DFT results

r2SCAN+rVV10 predicts that the reaction O-GaEt2* + H2 → O-GaHEt* + C2H6 (co-reactant's ligand exchange; following O-H* + GaEt3 → O-GaEt2* + C2H6; the grafted Ga is bonded to one O and one OH of the surface) on α-cristobalite SiO2(101) with a single-silanol surface concentration of 4.9 × 10¹⁴ cm⁻² (A_cell = 1.63 nm²) has a ZPE correction to the activation energy relative to the adsorbed state of 0.03 eV, a ZPE contribution to the barrier height measured from the separated reactants of 0.07 eV, a zero-point energy correction to the adsorption energy before reaction of 0.05 eV and a change in zero-point energy from isolated reactants to isolated products of 0.18 eV.
r2SCAN+rVV10 gives the etch step (*Ge)2(*GeH)Ge(CH3) + HCl(g) → (*Ge)2GeCl(CH3) + *GeH2 (HCl breaking the Ge-Ge dimer bond) on Ge(100)-2×1 with the dangling bond of every dimer atom saturated by one H (A_cell = 1.28 nm²) a zero-point energy correction to the barrier relative to the adsorbed reactant of -0.07 eV, a zero-point vibrational energy (ZPVE) contribution to the transition state energy relative to isolated reactants of -0.04 eV, a ZPE correction to the reactant adsorption energy of 0.02 eV and a ΔZPE of reaction, from isolated reactants to product of 0.06 eV.